Pd2VO6 in P42/mnm / r²SCAN / principal component of the electric field gradient at the vanadium site: -6.57 ×10²¹ V/m² / asymmetry parameter of the electric field gradient at V: 0.88 / V quadrupolar coupling constant CQ (absolute value): 8.26 MHz / highest nuclear quadrupole resonance frequency of vanadium: 1.62 MHz